Calculations on the (100) surface plane of LiSbF2Br2 [Pmn21] (7.8 Å slab) with DFT-LDA yield an E_vac − E_VBM of 6.9 eV.
With HSE03, we obtain for the (110) surface plane of γ-CuI [F-43m] (18.9 Å slab) an E_vac − E_VBM of 5.4 eV. In the lab, CuI (F-43m) shows an ionisation energy of 6 eV (photoemission threshold).
With r2SCAN+D3(BJ), we obtain for a nanosheet of IrBr3 [C2/m] (1-layer slab) an E_vac − E_VBM of 6.0 eV.
With DFT-LDA, we obtain for the (110) surface plane of chalcopyrite ZnGeP2 [I-42d] (7.8 Å slab) an E_vac − E_VBM of 5.4 eV.